crystal	system	method	remark	²⁹Si a_iso [MHz]	axial component b of the ²⁹Si hyperfine tensor (A∥ = a + 2b) [MHz]
c-silicon	substitutional Sb neighboring C at an interstitial site, charge +2, spin 1/2, about Cs symmetry, nucleus: Si with 4 Si at 2.33 to 2.36 Å, 3.36 Å from the atom with the most spin, mean of 2 alike	DD-PBE0 on HSE06 geometries	the isotropic part lacks core polarization	-14.9	-4.88